Simulation summary

tetragonal SnAlHf4 (I422) by r²SCAN -> dip position in the reflection spectrum 560 nm, R_min at the reflectivity dip 45 %
LaGaGe (P3m1) by r²SCAN -> dip position in the reflection spectrum 540 nm, R_min at the reflectivity dip 47 %